| compound | case | theory | remark | thermodynamic charge transition level ε(+3/+2) above the valence-band maximum of bixbyite In$_{2}$O$_{3}$ [eV] |
|---|---|---|---|---|
| C occupying one O site near the interface between (001)-oriented bixbyite In$_{2}$O$_{3}$ and an amorphous Al$_{2}$O$_{3}$ overlayer | 2.5 Å into the bixbyite In2O3 from interface 1 | HSE06 | one site in one model; a metastable level; includes a wider rearrangement of the stack; this method missed its lab check | 0.97 |